GGA-PBEsol gives Ag substituting for Pt (next to 12 Pt) in Pt7Pd (Fm-3m) (1 in 28) an average DOS within approximately ±0.4 eV of the Fermi level of 1.491 states/eV per atom.
PBEsol+D3(BJ) gives ordered Mg₀.₅Cd₀.₅Se₀.₂₅Te₀.₇₅ (Amm2) an electron effective mass m* of 0.12 m₀.
PBEsol+DMFT predicts that a (001) slab of CoPt₂ (I4₁/amd) (22.9 Å film) has a max. long-lived d moment (PM state) of 1.907 μ_B and a largest instantaneous d-shell magnetic moment of 2.034 μ_B.
TASK predicts that KLiAgVO4 (I-4) has an electron effective mass m* of 2.41 m₀.
PET-OMAD-S (machine-learned potential) predicts that the (110) surface of WMoGe2Si2 (P4/mmm) (9.2 Å film) has a γ_surf of 1.9 J m-2.
r2SCAN meta-GGA gives CSb₂Y₄ (Fmmm) an atomic volume of 26 A^3/atom.
r2SCAN meta-GGA gives In2GaAlAs4 (P3m1) a lattice parameter a of 4.153 angstrom and a c lattice constant of 13.71 angstrom.
r2SCAN meta-GGA gives a silicon atom occupying a nitrogen lattice site (next to 3 In and 3 Sc) in ordered Sc₀.₅In₀.₅N (C2/c) (1 in 16) (remark: doubtful) a M_tot per cell of 0.311 μ_B and a highest spin moment of any atom of 0.082 μ_B.
WC predicts that a (101̄0)-cut slab of CaCdCs₂I₆ (about 7 Å thick, with Cl for the outermost I) has an electron affinity (EA) of 2.5 eV.
optB88-vdW gives Rh substituting for Cu in chalcopyrite CuInS2 (I-42d) (1 in 8) (remark: doubtful: the moment doesn't fit the electron count, so bands are partly filled on this k-mesh) a M_tot per cell of 1.111 μ_B and a highest spin moment of any atom of 0.684 μ_B.
DFT-LDA predicts that a sheet of Sb2SSeTe (C2/m) (2 layers) has an electron affinity (EA) of 4.9 eV.
r2SCAN meta-GGA predicts that a chlorine atom occupying a selenium lattice site in a sheet of gallium selenide (1 in 18) has a lattice parameter a of 3.806 angstrom, a thickness t measured between outermost atomic centres of 4.762 angstrom, an average bond length at the dopant site (3 nearest neighbors) of 2.553 angstrom and an areal strain based on area per atom of 1.398 %.
GGA-PBEsol gives Ta4TiV3Fe4 (P2/m) a longitudinal sound speed in the polycrystalline material of 5.497 km s⁻¹, a shear sound speed (polycrystalline) of 2.723 km s⁻¹ and a θD from elastic constants of 381.0 K.
HSE06 hybrid DFT predicts that Mg3Au2Ag2 (C2/m) has an average DOS within approximately ±0.4 eV of the Fermi level of 0.241 states/eV per atom.
MVS predicts that a (0001) slab of plutonium trichloride (P6₃/m) (6.2 Å film) has a highest spin moment of any atom of 4.968 μ_B.
HISS+SOC predicts that a (110) slab of Cs₃H₆Ir (Fm3̄m) (12.7 Å film) has an electron affinity (EA) of 1.2 eV.